Computed values

Within r²SCAN+D3(BJ), rhombohedral AlInMg3S6 (space group R3m) is found to have a density of 2.837 g/cm³, a mean distance to the nearest neighbour of 2.413 Å, a lattice constant a of 3.861 Å, a lattice constant c of 55.37 Å and a mean distance from the Mg site to its 4 nearest neighbours of 2.416 Å. Within r²SCAN, tetragonal In2VNb5 (space group I4/mmm) is found to have a density of 8.455 g/cm³, a mean distance to the nearest neighbour of 2.829 Å, a lattice constant a of 4.761 Å, a lattice constant c of 12.91 Å, a mean distance from Nb to its 9 nearest neighbours of 2.868 Å and a mean distance from V to its 9 nearest neighbours of 2.828 Å. HfNb2Al (space group P4/mmm) was studied in r²SCAN, where its density equals 8.827 g/cm³, its mean distance to the nearest neighbour equals 2.757 Å, its lattice constant a equals 3.480 Å, its lattice constant c equals 6.076 Å and its mean distance from the Hf site to its 14 nearest neighbours equals 3.148 Å. orthorhombic SnO2 (space group Pnma) was studied in r²SCAN, where its density equals 7.182 g/cm³, its mean distance to the nearest neighbour equals 2.094 Å, its lattice constant a equals 7.804 Å, its lattice constant b equals 3.329 Å, its lattice constant c equals 5.365 Å and its mean distance from the Sn site to its 7 nearest neighbours equals 2.142 Å. Experiment gives SnO2 (P42/mnm) a density of 7 g/cm³ (288 to 298 K). rhombohedral AuMg2N (space group R-3m) was studied in r²SCAN, where its density equals 7.487 g/cm³, its mean distance to the nearest neighbour equals 2.307 Å, its lattice constant a equals 3.192 Å, its lattice constant c equals 19.58 Å and its mean distance from the Mg site to its 3 nearest neighbours equals 2.111 Å. Within r²SCAN, hexagonal PtSrO3 (space group P6_322) is found to have a density of 7.118 g/cm³, a mean distance to the nearest neighbour of 2.134 Å, a lattice constant a of 5.652 Å, a lattice constant c of 5.577 Å and a mean distance from Pt to its 6 nearest neighbours of 2.034 Å. Pb7C3 (space group Imm2) was studied in r²SCAN, where its density equals 9.404 g/cm³, its mean distance to the nearest neighbour equals 2.489 Å, its lattice constant a equals 3.674 Å, its lattice constant b equals 3.729 Å, its lattice constant c equals 38.31 Å and its mean distance from the Pb site to its first shell of neighbours equals 2.713 Å. PbZn2CdSe2Te2 (space group Cm) was studied in GGA-PBEsol, where its density equals 6.618 g/cm³, its mean distance to the nearest neighbour equals 2.569 Å, its lattice constant a equals 15.22 Å, its lattice constant b equals 4.253 Å, its lattice constant c equals 6.770 Å and its β of the conventional cell equals 98.50 °. Within GGA-PBEsol, cubic AlY3 (space group Pm-3m) is found to have a density of 4.664 g/cm³, a mean distance to the nearest neighbour of 3.331 Å, a lattice constant a of 4.711 Å and a mean distance from the Y site to its 12 nearest neighbours of 3.331 Å. tetragonal Hg2GeSiSb4 (space group I-4) was studied in r²SCAN, where its density equals 6.639 g/cm³, its mean distance to the nearest neighbour equals 2.663 Å, its lattice constant a equals 6.352 Å, its lattice constant c equals 12.26 Å and its mean distance from the Sb site to its 4 nearest neighbours equals 2.722 Å. Within GGA-PBEsol, tetragonal Cu5YSb (space group P4/mmm) is found to have a density of 7.501 g/cm³, a mean distance to the nearest neighbour of 2.693 Å, a lattice constant a of 3.885 Å, a lattice constant c of 7.752 Å and a mean distance from the Cu site to its first shell of neighbours of 2.832 Å. monoclinic Al4GaInN4P2 (space group Cm) was studied in r²SCAN, where its density equals 3.938 g/cm³, its mean distance to the nearest neighbour equals 2.016 Å, its lattice constant a equals 18.09 Å, its lattice constant b equals 3.407 Å, its lattice constant c equals 5.939 Å and its β of the conventional cell equals 108.9 °.